Within DD-PBE0 on HSE06 geometries, the complex formed by B on the Si site and B on the Si site (B_Si–B_Si) in 4H-SiC (4H polytype, charge -1, spin 1/2, on the hexagonal site of Si and the hexagonal site of Si, about C1 symmetry, nucleus: Si with 4 C at 1.87 to 1.90 Å, 1.87 Å from the atom with the most spin, mean of 2 alike) (remark: the isotropic part lacks core polarization) is found to have an isotropic ²⁹Si hyperfine coupling a of 25.1 MHz and an axial ²⁹Si hyperfine coupling b (A∥ = a + 2b) of 0.80 MHz.

Nb on Si's site in diamond cubic Si (space group Fd-3m) (charge 0, spin 1/2, about D2d symmetry, nucleus: Si with 4 Si at 2.35 to 2.36 Å, 7.7 Å from the atom with the most spin, mean of 8 alike) was studied in HSE06 (remark: the isotropic part lacks core polarization), where its isotropic ²⁹Si hyperfine coupling a equals -0.98 MHz and its axial ²⁹Si hyperfine coupling b (A∥ = a + 2b) equals 0.07 MHz.

Mg on Si's site next to interstitial H in β-Si3N4 (space group P63/m) (charge 0, spin 1/2, about Cs symmetry, nucleus: Si with 4 N at 1.72 to 1.74 Å, 1.74 Å from the atom with the most spin) was studied in r2SCAN on HSE06 geometries (remark: the isotropic part lacks core polarization), where its isotropic ²⁹Si hyperfine coupling a equals 26.3 MHz and its axial ²⁹Si hyperfine coupling b (A∥ = a + 2b) equals -0.15 MHz.

Ir in an interstitial position (Ir_i) in α-quartz SiO2 (charge +1, spin 1, about C2 symmetry, nucleus: Si with 4 O at 1.59 to 1.67 Å, 2.87 Å from the atom with the most spin, mean of 2 alike) was studied in DD-PBE0 on HSE06 geometries (remark: the isotropic part lacks core polarization), where its isotropic ²⁹Si hyperfine coupling a equals 1.52 MHz and its axial ²⁹Si hyperfine coupling b (A∥ = a + 2b) equals -0.49 MHz.

O on N's site next to interstitial H in Si2N2O (space group Cmc21) (charge -1, spin 1/2, about C1 symmetry, nucleus: Si with 1 H at 1.47 Å, 1 O at 1.66 Å, 2 N at 1.80 to 1.81 Å and 1 Si at 2.48 Å, 2.48 Å from the atom with the most spin) was studied in DD-PBE0 on HSE06 geometries (remark: this charge is never the stable one; the isotropic part lacks core polarization), where its isotropic ²⁹Si hyperfine coupling a equals 6.29 MHz and its axial ²⁹Si hyperfine coupling b (A∥ = a + 2b) equals -15.5 MHz.